Calculated properties

YAlO3 [R-3c], Cd substituting for Al, 25% Cd by revPBE => net spin moment of the cell 1 μB, largest spin moment on one atom 0.114 μB
TiSi5C6 [P3m1], N substituting for C (site 6 of 6), 16.7% N by DFT-LDA (remark: doubtful) => net spin moment of the cell 0.380 μB, largest spin moment on one atom 0.357 μB
MoSnHfS₆, antimony dopant on a tin site in a sheet, 1/4 substitution by GGA-PBE => net spin moment of the cell 1 μB
VAlC₂ [P6₃mc, no. 186], neutral interstitial hydrogen, periodic cell with 32 atoms by GGA-PBEsol (remark: doubtful) => net spin moment of the cell 0.255 μB, largest spin moment on one atom 0.090 μB